Relaxed structures from a DFT study of Au on Ga's site at the Ga core of the 30° Shockley partial in GaAs (F-43m)

They can include metastable forms and reference structures, such as a clean host or a free molecule. Learned potentials proposed many of the starting structures, and made any amorphous part.

The defect in the dipole's cell (As288AuGa287, charge -1, net moment 1 μB), relaxed in r2SCAN:
576
Lattice="21.4436 -19.6645 0.9696 20.3312 19.6645 -0.8532 0 0 16.0337" pbc="T T T"
As 12.495 9.401 -0.361
Ga 28.725 10.244 -0.284
As 17.196 6.131 -0.183
Ga 26.463 6.941 -0.192
As 19.49 9.397 -0.166
As 26.431 9.393 -0.204
Ga 14.828 10.213 -0.238
Ga 21.807 10.212 -0.157
As 14.852 12.673 -0.219
Ga 24.122 13.489 -0.151
As 21.918 2.852 -0.06
Ga 17.253 3.678 -0.115
Ga 24.224 3.671 -0.079
As 24.157 6.123 -0.141
Ga 19.515 6.942 -0.147
As 21.81 12.667 -0.128
Ga 17.183 13.489 -0.143
As 17.245 15.945 -0.065
As 24.155 15.942 -0.081
Ga 19.579 16.776 -0.033
As 12.898 -0.432 0.098
Ga 15.159 0.398 0.052
Ga 22.029 0.4 0.06
Ga 12.951 -2.886 0.273
Ga 26.873 -2.869 0.26
As 29.294 -6.947 0.407
As 31.659 -3.592 0.416
Ga 10.726 -6.247 0.469
Ga 31.621 -6.07 0.498
As 10.716 -3.841 0.474
As 8.395 -6.99 0.598
Ga 6.125 -2.872 0.726
Ga 34.045 -2.812 0.795
As 6.21 -0.407 0.893
Ga 3.954 0.423 0.957
As 34.169 -0.391 1.067
As 41.218 -0.426 1.086
Ga 38.93 0.407 1.135
As 4.226 2.875 1.198
Ga 6.588 3.671 1.27
As 6.64 6.133 1.369
Ga 34.554 3.834 1.486
As 34.565 6.258 1.524
Ga 8.985 6.919 1.552
Ga 11.327 10.245 1.616
As 11.417 2.795 1.681
As 13.687 6.122 1.72
Ga 29.913 7.013 1.675
As 29.892 9.45 1.694
As 32.291 3.1 1.773
Ga 13.729 3.662 1.794
As 27.629 6.138 1.804
Ga 16.014 6.941 1.805
As 16 9.399 1.78
As 22.963 9.389 1.844
Ga 18.325 10.213 1.835
Ga 25.272 10.206 1.808
As 25.264 12.655 1.836
As 9.512 -0.607 1.935
As 18.433 2.856 1.912
As 25.387 2.854 1.929
Ga 20.744 3.67 1.928
Ga 27.683 3.681 1.869
As 20.681 6.123 1.866
Ga 22.993 6.937 1.861
As 18.339 12.67 1.863
Ga 20.66 13.489 1.886
Ga 23.03 16.777 1.949
Ga 25.522 0.401 2.035
As 20.711 15.944 1.963
As 16.269 -0.414 2.102
As 23.222 -0.42 2.061
Ga 11.695 0.367 2.078
Ga 18.567 0.406 2.067
As 18.738 -16.791 2.185
Ga 21.048 -15.962 2.161
As 21.109 -13.506 2.242
As 21.046 -3.681 2.192
Ga 16.397 -2.864 2.211
Ga 23.358 -2.871 2.2
As 30.075 -0.495 2.206
Ga 23.429 -12.692 2.256
Ga 16.532 -12.628 2.299
As 16.52 -10.188 2.327
As 23.447 -10.236 2.287
Ga 18.826 -9.387 2.284
Ga 25.771 -9.43 2.334
As 25.757 -6.976 2.312
As 18.796 -6.939 2.269
Ga 14.151 -6.141 2.342
Ga 21.106 -6.132 2.257
As 14.102 -3.691 2.287
As 28.041 -3.718 2.301
Au 32.211 0.669 2.304
Ga 28.08 -6.167 2.384
Ga 30.376 -2.903 2.368
As 30.449 -10.268 2.484
Ga 11.877 -9.423 2.457
As 11.859 -6.984 2.484
As 32.788 -6.945 2.537
Ga 9.545 -2.957 2.456
Ga 7.234 -6.189 2.62
Ga 35.128 -6.152 2.743
As 7.249 -3.753 2.682
As 35.179 -3.695 2.809
Ga 37.529 -2.883 2.911
Ga 7.524 0.397 2.884
As 2.837 -0.423 2.962
Ga 0.552 0.415 3.016
As 37.727 -0.423 3.1
Ga 35.425 0.398 3.06
As 7.782 2.835 3.281
As 35.64 2.867 3.421
Ga 33.383 7.012 3.55
Ga 10.158 3.58 3.602
As 10.163 6.068 3.593
As 12.494 9.4 3.649
Ga 31.059 3.915 3.69
As 31.041 6.319 3.702
Ga 12.491 6.925 3.697
Ga 28.738 10.231 3.723
As 14.928 2.846 3.842
As 17.191 6.123 3.826
Ga 26.467 6.951 3.811
As 19.49 9.392 3.841
As 26.434 9.4 3.803
Ga 14.825 10.219 3.771
As 14.843 12.683 3.791
As 21.919 2.853 3.944
As 28.837 2.87 3.867
Ga 17.25 3.668 3.896
Ga 24.22 3.67 3.925
As 24.162 6.124 3.864
Ga 19.512 6.937 3.862
Ga 21.808 10.209 3.852
As 21.815 12.665 3.879
Ga 17.175 13.493 3.866
Ga 24.129 13.487 3.856
As 17.227 15.95 3.946
As 24.173 15.944 3.928
Ga 19.558 16.777 3.977
As 19.765 -0.417 4.064
As 26.569 -0.438 4.106
Ga 15.064 0.399 4.089
Ga 22.059 0.402 4.054
Ga 28.824 0.392 4.071
As 22.186 -16.787 4.16
Ga 17.598 -15.96 4.209
Ga 24.517 -15.961 4.176
As 17.576 -3.686 4.211
As 24.526 -3.701 4.23
Ga 19.877 -2.868 4.186
As 12.752 -0.436 4.179
As 17.648 -13.499 4.285
As 24.585 -13.504 4.264
Ga 19.957 -12.682 4.255
Ga 26.919 -12.697 4.331
As 19.969 -10.226 4.286
Ga 15.353 -9.397 4.343
Ga 22.284 -9.414 4.288
As 15.328 -6.952 4.33
As 22.264 -6.96 4.271
Ga 24.582 -6.154 4.3
Ga 17.632 -6.136 4.275
Ga 12.938 -2.883 4.294
Ga 26.844 -2.884 4.266
As 13.051 -10.221 4.431
As 26.947 -10.236 4.353
As 29.288 -6.955 4.417
As 31.639 -3.637 4.43
Ga 29.281 -9.425 4.463
Ga 10.682 -6.149 4.493
Ga 31.622 -6.11 4.516
As 10.646 -3.689 4.508
As 8.388 -6.99 4.606
Ga 6.16 -2.902 4.728
Ga 33.996 -2.846 4.795
As 6.344 -0.438 4.876
Ga 32.066 0.7 4.922
Ga 4.046 0.414 4.956
As 34.24 -0.388 5.091
As 41.127 -0.421 5.101
Ga 38.831 0.417 5.149
As 4.241 2.873 5.202
Ga 6.593 3.68 5.269
Ga 34.514 3.749 5.442
As 6.643 6.139 5.373
As 34.53 6.191 5.526
As 32.198 3.024 5.631
Ga 8.987 6.921 5.558
Ga 11.329 10.241 5.629
As 11.383 2.78 5.704
As 13.678 6.107 5.732
Ga 29.894 7.034 5.734
As 29.887 9.463 5.728
Ga 13.721 3.64 5.81
As 27.615 6.146 5.817
Ga 16.009 6.931 5.813
As 15.997 9.392 5.784
Ga 18.324 10.207 5.84
Ga 25.272 10.199 5.819
As 25.26 12.647 5.849
As 18.443 2.855 5.919
As 25.372 2.855 5.941
Ga 20.752 3.669 5.938
Ga 27.664 3.692 5.85
As 20.685 6.122 5.873
Ga 22.997 6.934 5.867
As 22.963 9.386 5.853
As 18.339 12.665 5.865
Ga 20.66 13.486 5.889
Ga 23.026 16.778 5.946
As 30.151 -0.379 6.019
Ga 18.603 0.406 6.048
As 20.709 15.942 5.96
As 16.317 -0.423 6.061
As 23.173 -0.428 6.098
Ga 25.451 0.401 6.094
As 18.718 -16.787 6.203
Ga 21.036 -15.959 6.175
As 21.038 -3.691 6.206
Ga 16.415 -2.874 6.208
Ga 23.347 -2.879 6.215
Ga 11.623 0.371 6.238
As 21.103 -13.502 6.253
Ga 16.503 -12.667 6.302
Ga 23.424 -12.683 6.267
As 16.503 -10.218 6.336
As 23.45 -10.226 6.297
Ga 18.812 -9.406 6.295
Ga 25.776 -9.416 6.346
As 18.787 -6.955 6.282
As 25.77 -6.957 6.321
Ga 14.166 -6.158 6.341
Ga 21.097 -6.143 6.269
As 14.125 -3.709 6.277
As 28.061 -3.673 6.308
Ga 30.389 -2.822 6.347
Ga 11.882 -9.442 6.444
As 11.873 -7.009 6.441
Ga 28.098 -6.137 6.393
As 30.45 -10.267 6.494
As 32.788 -6.949 6.557
Ga 7.232 -6.21 6.635
Ga 9.529 -3.012 6.615
As 7.227 -3.773 6.717
Ga 35.121 -6.135 6.753
As 35.152 -3.666 6.831
Ga 37.507 -2.872 6.921
As 2.832 -0.419 6.921
Ga 0.548 0.419 6.977
Ga 7.341 0.425 6.965
As 37.624 -0.405 7.13
As 9.515 -0.619 7.241
Ga 35.311 0.465 7.225
As 7.758 2.847 7.293
As 35.579 2.909 7.453
Ga 10.151 3.593 7.626
As 10.156 6.075 7.603
Ga 33.375 6.987 7.559
Ga 31.067 3.734 7.705
As 31.067 6.185 7.688
Ga 12.49 6.924 7.708
As 12.495 9.398 7.658
Ga 28.723 10.237 7.745
As 14.953 2.848 7.849
As 17.2 6.128 7.832
Ga 26.458 6.94 7.83
As 19.491 9.394 7.85
As 26.428 9.391 7.817
Ga 14.827 10.218 7.773
As 14.848 12.682 7.788
As 28.8 2.889 7.87
Ga 17.266 3.677 7.902
Ga 24.221 3.672 7.942
As 24.154 6.123 7.879
Ga 19.52 6.94 7.87
Ga 21.808 10.206 7.861
As 21.807 12.661 7.887
Ga 17.181 13.491 7.867
Ga 24.118 13.477 7.866
As 17.236 15.949 7.937
As 24.138 15.931 7.934
Ga 28.966 0.45 8.001
As 21.918 2.85 7.959
Ga 19.568 16.779 7.976
As 12.97 -0.459 8.13
As 19.734 -0.419 8.09
As 26.678 -0.416 8.074
Ga 15.218 0.408 8.065
Ga 22.026 0.398 8.088
As 22.189 -16.786 8.162
Ga 17.569 -15.959 8.22
Ga 24.519 -15.958 8.178
As 17.568 -3.69 8.225
As 24.536 -3.69 8.238
Ga 19.87 -2.871 8.199
As 17.633 -13.501 8.296
As 24.586 -13.502 8.268
Ga 19.947 -12.684 8.265
Ga 26.921 -12.698 8.339
As 19.967 -10.228 8.295
Ga 22.283 -9.413 8.298
As 15.319 -6.964 8.343
As 22.269 -6.957 8.28
Ga 17.623 -6.142 8.286
Ga 24.589 -6.146 8.309
Ga 12.99 -2.919 8.294
Ga 26.854 -2.866 8.276
As 13.034 -10.232 8.441
As 26.95 -10.234 8.362
Ga 15.341 -9.414 8.352
As 29.29 -6.944 8.426
As 31.635 -3.595 8.43
Ga 29.283 -9.418 8.47
Ga 10.735 -6.303 8.485
Ga 31.619 -6.078 8.519
As 10.759 -3.895 8.488
As 8.393 -6.998 8.62
Ga 6.104 -2.902 8.739
Ga 33.995 -2.803 8.848
As 6.139 -0.43 8.894
Ga 3.899 0.439 8.975
As 41.171 -0.42 9.084
Ga 38.877 0.415 9.121
As 34.132 -0.356 9.234
As 4.222 2.882 9.215
Ga 6.588 3.677 9.291
As 6.639 6.138 9.388
Ga 34.484 3.753 9.511
As 34.526 6.192 9.548
Ga 8.984 6.925 9.571
Ga 11.328 10.248 9.634
As 11.431 2.806 9.692
As 32.187 2.996 9.711
As 13.692 6.125 9.737
Ga 29.911 6.997 9.707
As 29.895 9.435 9.719
As 9.583 -0.624 9.785
Ga 13.747 3.667 9.813
As 27.625 6.135 9.827
Ga 16.019 6.943 9.818
As 16.002 9.399 9.789
Ga 18.326 10.214 9.848
Ga 25.275 10.203 9.831
As 18.444 2.857 9.933
Ga 27.681 3.681 9.906
As 20.686 6.124 9.886
Ga 22.998 6.937 9.884
As 22.965 9.39 9.864
As 18.338 12.67 9.873
As 25.266 12.654 9.854
Ga 20.659 13.488 9.899
As 30.034 -0.413 10.033
As 25.386 2.853 9.954
Ga 20.754 3.671 9.952
As 20.704 15.944 9.971
Ga 23.021 16.775 9.963
As 16.304 -0.418 10.117
As 23.222 -0.422 10.093
Ga 11.773 0.389 10.064
Ga 18.593 0.407 10.091
Ga 25.52 0.401 10.074
As 18.716 -16.788 10.199
Ga 21.033 -15.959 10.175
As 21.045 -3.687 10.214
Ga 16.416 -2.871 10.228
Ga 23.356 -2.874 10.224
As 21.102 -13.503 10.259
Ga 16.499 -12.668 10.319
Ga 23.424 -12.687 10.275
As 16.503 -10.218 10.346
As 23.448 -10.23 10.305
Ga 18.812 -9.406 10.304
As 18.791 -6.954 10.289
As 25.765 -6.961 10.33
Ga 21.101 -6.14 10.277
As 14.127 -3.71 10.309
As 28.05 -3.685 10.319
Ga 25.773 -9.418 10.354
Ga 14.163 -6.161 10.358
Ga 28.091 -6.142 10.404
Ga 9.563 -3.012 10.422
Ga 30.371 -2.831 10.363
Ga 32.168 0.653 10.408
As 30.449 -10.262 10.501
Ga 11.884 -9.449 10.476
As 11.873 -7.013 10.499
As 32.792 -6.939 10.555
Ga 7.238 -6.192 10.64
As 7.253 -3.751 10.692
Ga 35.134 -6.151 10.755
As 35.188 -3.693 10.826
Ga 7.493 0.401 10.788
Ga 37.543 -2.889 10.926
As 2.809 -0.424 10.969
Ga 0.531 0.421 11.013
As 37.782 -0.435 11.124
Ga 35.503 0.372 11.194
As 7.803 2.82 11.282
As 35.618 2.857 11.456
Ga 10.18 3.586 11.624
As 10.165 6.071 11.604
Ga 33.384 6.995 11.578
Ga 31.095 3.846 11.742
As 31.057 6.261 11.713
Ga 12.494 6.928 11.714
As 12.496 9.402 11.665
Ga 28.741 10.228 11.745
As 17.194 6.129 11.842
Ga 26.474 6.944 11.842
As 26.437 9.397 11.825
Ga 14.829 10.213 11.781
As 14.851 12.672 11.798
As 14.937 2.853 11.86
As 28.854 2.858 11.894
Ga 17.257 3.674 11.913
As 24.167 6.122 11.888
Ga 19.514 6.942 11.879
As 19.491 9.397 11.858
Ga 21.808 10.214 11.869
As 21.815 12.67 11.895
Ga 17.181 13.486 11.881
Ga 24.13 13.492 11.873
As 24.176 15.948 11.937
As 21.93 2.853 11.97
Ga 24.235 3.668 11.958
As 17.239 15.942 11.96
Ga 19.567 16.774 11.992
As 12.791 -0.439 12.15
As 19.778 -0.414 12.098
As 26.645 -0.425 12.118
Ga 15.09 0.406 12.082
Ga 22.077 0.402 12.093
Ga 28.932 0.38 12.076
As 22.181 -16.783 12.17
Ga 17.578 -15.961 12.228
Ga 24.514 -15.956 12.193
As 17.579 -3.687 12.235
Ga 19.88 -2.867 12.208
As 17.641 -13.502 12.305
As 24.585 -13.5 12.28
Ga 19.951 -12.683 12.273
As 19.967 -10.226 12.305
Ga 22.283 -9.411 12.306
As 22.267 -6.956 12.29
Ga 17.631 -6.138 12.294
Ga 24.588 -6.146 12.319
As 24.535 -3.693 12.25
Ga 12.946 -2.889 12.297
Ga 26.855 -2.871 12.294
Ga 26.92 -12.692 12.351
As 26.952 -10.229 12.37
Ga 15.35 -9.406 12.363
As 15.328 -6.959 12.354
As 29.299 -6.939 12.432
As 31.661 -3.587 12.433
As 13.051 -10.235 12.456
Ga 29.286 -9.413 12.48
Ga 10.687 -6.154 12.487
Ga 31.63 -6.071 12.523
As 10.655 -3.694 12.49
As 8.391 -6.99 12.625
Ga 6.164 -2.892 12.742
Ga 34.05 -2.849 12.841
As 6.372 -0.431 12.838
Ga 4.061 0.412 12.938
Ga 32.279 0.644 12.901
As 41.172 -0.426 13.117
As 34.416 -0.435 13.23
Ga 38.895 0.418 13.168
As 4.246 2.869 13.211
Ga 6.604 3.661 13.286
As 6.649 6.127 13.383
Ga 34.525 3.752 13.495
As 34.542 6.195 13.556
Ga 8.99 6.919 13.575
Ga 11.327 10.249 13.642
As 11.402 2.8 13.708
As 32.246 2.969 13.687
As 13.685 6.118 13.748
Ga 29.916 7.007 13.748
As 29.895 9.445 13.74
Ga 13.728 3.655 13.827
As 27.633 6.13 13.841
Ga 16.012 6.94 13.829
As 16 9.398 13.801
Ga 25.272 10.205 13.836
As 18.44 2.859 13.938
Ga 27.707 3.669 13.898
As 20.684 6.125 13.891
Ga 22.997 6.938 13.886
As 22.963 9.39 13.87
Ga 18.325 10.212 13.858
As 18.342 12.668 13.885
As 25.262 12.654 13.865
Ga 20.663 13.49 13.907
As 30.284 -0.352 14.041
As 25.403 2.852 13.971
Ga 20.75 3.672 13.956
As 20.718 15.945 13.979
Ga 23.038 16.782 13.964
As 16.296 -0.416 14.083
As 23.229 -0.419 14.126
Ga 11.599 0.375 14.144
Ga 18.587 0.408 14.068
Ga 25.533 0.399 14.126
As 18.724 -16.783 14.213
Ga 21.038 -15.956 14.188
As 21.045 -3.683 14.227
Ga 16.402 -2.867 14.224
Ga 23.357 -2.872 14.235
As 21.108 -13.499 14.268
Ga 16.509 -12.66 14.327
Ga 23.428 -12.679 14.284
As 23.454 -10.222 14.313
Ga 18.815 -9.4 14.315
As 25.779 -6.951 14.336
As 18.79 -6.948 14.302
Ga 21.101 -6.136 14.288
As 14.11 -3.697 14.299
As 28.086 -3.663 14.324
As 16.507 -10.211 14.358
Ga 25.781 -9.411 14.363
Ga 14.157 -6.146 14.356
Ga 28.108 -6.126 14.41
Ga 30.417 -2.793 14.37
As 30.451 -10.268 14.507
Ga 11.878 -9.425 14.459
As 11.862 -6.987 14.458
As 32.789 -6.941 14.566
Ga 9.532 -2.964 14.576
Ga 7.233 -6.191 14.652
As 7.237 -3.756 14.728
Ga 35.136 -6.168 14.767
As 35.192 -3.721 14.845
Ga 37.534 -2.885 14.942
As 2.872 -0.418 14.932
Ga 7.404 0.407 14.943
As 9.574 -0.599 15.039
Ga 0.584 0.417 14.999
As 37.765 -0.427 15.158
Ga 35.493 0.435 15.271
As 7.767 2.837 15.309
As 35.624 2.904 15.482
Ga 10.155 3.582 15.639
As 10.159 6.069 15.618
Ga 33.381 7.013 15.577
As 31.089 6.177 15.713
Ga 12.488 6.927 15.723
Ga 31.147 3.714 15.766
As 14.943 2.847 15.867
As 28.868 2.865 15.916
As 19.728 -0.414 16.103
As 26.778 -0.413 16.122
Ga 29.122 0.42 16.084
As 22.196 -16.786 16.174
Ga 24.528 -15.963 16.194
Ga 17.59 -15.95 16.242
As 17.559 -3.679 16.242
Ga 19.864 -2.865 16.214
As 17.652 -13.491 16.315
As 24.591 -13.506 16.281
Ga 19.96 -12.677 16.282
As 19.976 -10.22 16.312
Ga 22.29 -9.407 16.313
As 22.276 -6.952 16.296
Ga 17.619 -6.13 16.302
Ga 24.596 -6.141 16.324
As 24.549 -3.685 16.254
Ga 26.927 -12.705 16.352
As 26.953 -10.239 16.376
Ga 15.342 -9.396 16.369
As 15.313 -6.947 16.361
As 13.033 -10.206 16.457
Ga 29.286 -9.42 16.485
